DFT results

1. orthorhombic Tl3AgO2 (Ibam): DFT (r2SCAN) atomic volume 22.9 Å³ per atom